DFT results

transition-state theory on optB88-vdW//r2SCAN+rVV10 (no better than guessing on published processes) gives the initial uptake of HfCl4 after the inhibitor aniline (100 Pa; a full layer wherever it stays) on bare TiN(100) versus amorphous SiO2 with 4.1 OH per nm² (precursor at 10 Pa) (remark: r2SCAN+rVV10 missed its lab check on sticking probabilities; first steps on ideal surfaces, not a film's selectivity; one patch of a glass that a learned potential made; the slab has a lower form; this approach missed its lab check on selectivity; uptake on TiN(100) is rough) a log10 of the uptake rate on TiN(100) over that on SiO2 at 150 °C of -19.1, a log10 of the uptake rate on TiN(100) over that on SiO2 at 250 °C of -16.4 and a log10 of the uptake rate on TiN(100) over that on SiO2 at 350 °C of -14.5.